Calculated properties

With DFT-PBEsol, we obtain for fcc Cu Σ27 (1 -4 1)/(-11 -4 5) asymmetric grain boundary (θ = 35.4°) with interstitial C (rank 22 among 65 sites, lowest MLIP energy first, solute density 1.23 nm⁻²) (remark: not checked against measurements) a segregation energy, E_seg = E(segregated) − E(most stable site in bulk Cu) of -0.67 eV.